Relaxed structures from a DFT study of these cases:
- the reaction Al* + pyridine(g) → Al(py)* (py = pyridine) at a top Al atom (originally bonded to 3 F and 3 O) on fluorinated α-Al2O3(0001), with 10.2 F per nm²
- the reaction Al(py)* + 3 F* → Al vacancy + AlF3(py)(g) (py = pyridine) at a top Al atom (originally bonded to 3 F and 3 O) on fluorinated α-Al2O3(0001), with 10.2 F per nm²
- the reaction Al* + 3 F* → Al vacancy + AlF3(g) at a top Al atom (originally bonded to 3 F and 3 O) on fluorinated α-Al2O3(0001), with 10.2 F per nm²
- the reaction Al* + 3 F* + pyridine(g) → Al vacancy + AlF3(py)(g) (py = pyridine) at a top Al atom (originally bonded to 3 F and 3 O) on fluorinated α-Al2O3(0001), with 10.2 F per nm²
- a top Al atom (originally bonded to 3 F and 3 O) carrying 1 py (py = pyridine) on fluorinated α-Al2O3(0001), with 10.2 F per nm²

They can include metastable forms and reference structures, such as a clean host or a free molecule. Learned potentials proposed many of the starting structures, and made any amorphous part.

A slab (Al56C5F28H5NO70), relaxed in r2SCAN+rVV10 with the first 42 atoms held:
165
Lattice="12.5758 0 0 -6.2879 10.891 0 0 0 30" pbc="T T F"
F 8.126 1.446 6.001
F 3.639 3.002 6.001
F -0.848 4.56 6
F 7.23 6.113 6.001
F 2.74 7.672 6
F -1.755 9.225 6
F 6.331 10.783 6
Al 0.031 0.167 7.603
Al 8.114 1.724 7.604
Al 3.624 3.28 7.603
Al -0.867 4.836 7.604
Al 7.217 6.391 7.604
Al 2.726 7.947 7.604
Al -1.766 9.503 7.603
F 8.436 0.029 8.319
F 3.944 1.584 8.319
F -0.547 3.14 8.318
F 7.538 4.697 8.318
F 3.046 6.253 8.318
F -1.445 7.808 8.318
F 6.639 9.364 8.318
O 11.106 0.622 8.385
O 1.325 1.072 8.357
O 6.614 2.178 8.385
O 9.409 2.628 8.357
O 2.123 3.734 8.385
O 4.918 4.184 8.357
O -2.368 5.29 8.385
O 0.427 5.74 8.357
O 5.716 6.846 8.385
O -4.065 7.295 8.357
O 1.225 8.402 8.385
O 4.02 8.852 8.357
O -3.267 9.957 8.384
O -0.472 10.407 8.357
Al 5.508 1.033 9.221
Al 1.017 2.589 9.221
Al 9.102 4.145 9.221
Al 4.61 5.701 9.221
Al 0.118 7.257 9.221
Al -4.372 8.813 9.221
Al 3.712 10.369 9.221
Al 2.672 0.476 9.541
Al 10.751 2.032 9.536
Al 6.249 3.583 9.545
Al -2.727 6.693 9.538
Al 5.358 8.246 9.538
Al 0.868 9.806 9.539
Al 1.764 5.132 9.553
O 4.302 0.103 10.471
O 6.817 0.518 10.488
O 9.617 0.905 10.472
O -0.203 1.67 10.468
O 2.324 2.082 10.491
O 5.124 2.451 10.475
O 7.876 3.23 10.452
O 10.414 3.643 10.485
O 0.622 4.01 10.485
O 3.383 4.779 10.466
O 5.913 5.199 10.471
O 8.715 5.573 10.471
O -1.108 6.337 10.47
O 1.419 6.752 10.489
O 4.219 7.126 10.466
O 6.987 7.893 10.459
O -3.061 8.305 10.481
O -0.265 8.683 10.476
O 2.497 9.44 10.466
O 5.019 9.865 10.488
O -4.749 10.241 10.467
Al 0.032 0.016 11.283
Al 8.083 1.577 11.283
Al 3.61 3.123 11.329
Al -0.894 4.688 11.314
Al 7.183 6.232 11.295
Al 2.713 7.776 11.296
Al -1.779 9.343 11.286
Al 5.386 1.043 11.846
Al 0.9 2.604 11.839
Al 8.937 4.187 11.811
Al 4.465 5.69 11.826
Al -0.006 7.238 11.822
Al -4.485 8.797 11.809
Al 3.594 10.355 11.792
O 8.388 0.142 12.635
O 11.197 0.507 12.623
O 3.873 1.668 12.647
O 9.171 2.537 12.59
O 4.696 4.056 12.622
O 7.425 4.809 12.633
O 0.198 5.594 12.637
O 5.766 6.741 12.611
O 8.306 7.154 12.627
O 1.283 8.297 12.633
O 3.802 8.712 12.649
O 6.581 9.475 12.622
O -3.185 9.842 12.61
O 1.08 0.958 12.664
O 6.696 2.042 12.65
O -0.635 3.207 12.704
O 2.19 3.603 12.657
O -2.307 5.13 12.675
O 2.957 6.359 12.664
O -1.508 7.904 12.665
O -0.669 10.275 12.705
Al 10.709 2.091 13.405
Al 2.709 0.544 13.531
Al 5.456 8.326 13.544
Al 0.972 9.899 13.518
Al 6.275 3.67 13.643
Al -2.671 6.766 13.617
Al 1.809 5.192 13.655
Al 8.046 1.626 13.899
Al -0.954 4.643 13.942
Al 7.101 6.234 13.881
Al 2.604 7.772 13.89
Al -1.875 9.307 13.875
Al 6.226 10.852 13.891
Al 3.532 3.101 13.951
F 7.02 0.398 14.707
O 9.674 1.123 14.691
F 5.099 2.733 14.718
O 7.686 3.137 14.746
F 8.682 5.683 14.686
O 6.797 7.772 14.721
O -3.002 8.224 14.738
O 5.087 9.711 14.693
F -2.229 10.794 14.716
O 2.494 1.915 14.759
F 0.584 4.27 14.761
O 3.192 4.65 14.777
O 5.993 5.148 14.758
O -1.318 6.18 14.784
O 1.485 6.688 14.751
F 4.155 7.246 14.816
F -0.333 8.823 14.849
O 2.283 9.315 14.782
O 10.532 3.463 14.922
O -4.806 10.497 14.864
O -0.368 1.389 15.118
Al 3.595 10.328 15.279
Al 4.481 5.548 15.515
Al -0.026 7.109 15.493
Al -4.527 8.767 15.457
Al 8.879 3.976 15.708
Al 1.321 1.209 15.78
Al 10.73 1.938 16.111
F 10.355 0.183 16.814
F 9.185 2.519 16.791
H -0.91 4.571 16.902
F 8.902 4.994 17.016
F 4.417 5.815 17.133
F -0.027 7.24 17.135
F -4.567 8.907 17.098
F 1.478 1.248 17.411
N -0.951 2.657 17.698
C -0.663 3.972 17.767
H 11.627 0.836 18.682
C -0.712 1.886 18.776
C -0.102 4.55 18.887
H 0.114 5.609 18.871
C -0.17 2.4 19.935
C 0.152 3.748 19.99
H 0.01 1.739 20.771
H 0.594 4.171 20.883

A slab (Al56C5F28H5NO70), relaxed in r2SCAN+rVV10 with the first 42 atoms held:
165
Lattice="12.5758 0 0 -6.2879 10.891 0 0 0 30" pbc="T T F"
F 8.126 1.446 6.001
F 3.639 3.002 6.001
F -0.848 4.56 6
F 7.23 6.113 6.001
F 2.74 7.672 6
F -1.755 9.225 6
F 6.331 10.783 6
Al 0.031 0.167 7.603
Al 8.114 1.724 7.604
Al 3.624 3.28 7.603
Al -0.867 4.836 7.604
Al 7.217 6.391 7.604
Al 2.726 7.947 7.604
Al -1.766 9.503 7.603
F 8.436 0.029 8.319
F 3.944 1.584 8.319
F -0.547 3.14 8.318
F 7.538 4.697 8.318
F 3.046 6.253 8.318
F -1.445 7.808 8.318
F 6.639 9.364 8.318
O 11.106 0.622 8.385
O 1.325 1.072 8.357
O 6.614 2.178 8.385
O 9.409 2.628 8.357
O 2.123 3.734 8.385
O 4.918 4.184 8.357
O -2.368 5.29 8.385
O 0.427 5.74 8.357
O 5.716 6.846 8.385
O -4.065 7.295 8.357
O 1.225 8.402 8.385
O 4.02 8.852 8.357
O -3.267 9.957 8.384
O -0.472 10.407 8.357
Al 5.508 1.033 9.221
Al 1.017 2.589 9.221
Al 9.102 4.145 9.221
Al 4.61 5.701 9.221
Al 0.118 7.257 9.221
Al -4.372 8.813 9.221
Al 3.712 10.369 9.221
Al 2.672 0.476 9.541
Al 10.751 2.032 9.536
Al 6.249 3.583 9.545
Al -2.726 6.693 9.538
Al 5.358 8.246 9.538
Al 0.868 9.806 9.539
Al 1.764 5.132 9.553
O 4.302 0.103 10.471
O 6.817 0.518 10.488
O 9.617 0.905 10.471
O -0.203 1.67 10.468
O 2.324 2.082 10.491
O 5.124 2.451 10.475
O 7.876 3.23 10.452
O 10.414 3.643 10.485
O 0.622 4.01 10.486
O 3.383 4.779 10.466
O 5.913 5.199 10.471
O 8.715 5.573 10.471
O -1.108 6.336 10.47
O 1.419 6.752 10.489
O 4.219 7.126 10.466
O 6.987 7.893 10.459
O -3.061 8.305 10.481
O -0.265 8.683 10.476
O 2.497 9.44 10.465
O 5.019 9.865 10.488
O -4.749 10.241 10.467
Al 0.032 0.016 11.283
Al 8.083 1.577 11.282
Al 3.61 3.123 11.329
Al -0.894 4.688 11.315
Al 7.183 6.232 11.295
Al 2.712 7.776 11.296
Al -1.779 9.343 11.285
Al 5.386 1.043 11.846
Al 0.9 2.604 11.84
Al 8.937 4.187 11.811
Al 4.464 5.69 11.826
Al -0.006 7.238 11.822
Al -4.485 8.797 11.809
Al 3.594 10.354 11.792
O 8.388 0.142 12.635
O 11.197 0.506 12.623
O 3.872 1.669 12.647
O 6.696 2.042 12.649
O 9.171 2.536 12.59
O 4.696 4.057 12.622
O 7.425 4.809 12.633
O 0.198 5.594 12.637
O 5.766 6.741 12.611
O 8.306 7.154 12.626
O 1.283 8.297 12.632
O 3.802 8.712 12.649
O 6.581 9.475 12.622
O -3.185 9.842 12.61
O 1.08 0.958 12.664
O -0.635 3.207 12.704
O 2.189 3.603 12.658
O -2.307 5.13 12.675
O 2.956 6.359 12.665
O -1.508 7.904 12.665
O -0.669 10.275 12.704
Al 10.709 2.091 13.405
Al 2.709 0.545 13.531
Al 5.456 8.326 13.544
Al 0.972 9.899 13.517
Al 6.275 3.67 13.642
Al -2.671 6.766 13.616
Al 1.809 5.192 13.657
Al 8.046 1.626 13.898
Al -0.955 4.643 13.943
Al 7.101 6.234 13.881
Al 2.604 7.772 13.89
Al -1.875 9.307 13.875
Al 6.226 10.852 13.891
Al 3.532 3.101 13.952
F 7.02 0.398 14.706
O 9.674 1.123 14.69
F 5.099 2.734 14.718
O 7.685 3.137 14.745
F 8.682 5.683 14.685
O 6.797 7.772 14.72
O -3.002 8.224 14.738
O 5.087 9.71 14.693
F -2.23 10.794 14.716
O 2.493 1.916 14.76
F 0.583 4.27 14.762
O 3.192 4.651 14.779
O 5.993 5.147 14.756
O -1.318 6.18 14.784
O 1.485 6.689 14.752
F 4.155 7.246 14.814
F -0.333 8.823 14.848
O 2.283 9.316 14.782
O 10.531 3.464 14.922
O -4.807 10.497 14.865
O -0.369 1.39 15.117
Al 3.595 10.328 15.279
Al 4.482 5.549 15.514
Al -0.027 7.11 15.493
Al -4.527 8.767 15.457
Al 8.876 3.976 15.708
Al 1.319 1.21 15.78
Al 10.729 1.939 16.11
F 10.356 0.184 16.813
F 9.183 2.519 16.789
H -0.937 4.577 16.904
F 8.891 4.993 17.017
F 4.426 5.821 17.131
F -0.035 7.245 17.134
F -4.562 8.905 17.099
F 1.47 1.246 17.412
N -0.958 2.662 17.699
C -0.692 3.982 17.772
H 11.638 0.84 18.681
C -0.72 1.894 18.779
C -0.158 4.569 18.9
H 0.041 5.631 18.887
C -0.201 2.416 19.945
C 0.095 3.77 20.006
H -0.019 1.758 20.783
H 0.515 4.2 20.906
